- GeP, 2D form: DFT (PBEsol) electron affinity 4.15 eV